An antimony–vacancy defect pair (Sb_Ge–V_Ge) in rutile GeO2 (charge -2, spin 1/2, about C1 symmetry, nucleus: Ge with 6 O at 1.74 to 1.96 Å, 1.91 Å from the atom with the most spin) was studied in HSE, where its ⁷³Ge quadrupolar coupling constant equals 37.2 MHz, its EFG asymmetry (V_xx − V_yy)/V_zz equals 0.25, its N↑ − N↓ in the atom's Voronoi cell equals -0.007 electrons, its spin-up minus spin-down s occupation in the atom's PAW sphere equals -0.004 electrons, its l = 1 component of the spin population in the atom's PAW sphere equals -0.008 electrons and its d-projected spin magnetization within the atom's PAW sphere equals -0.001 electrons.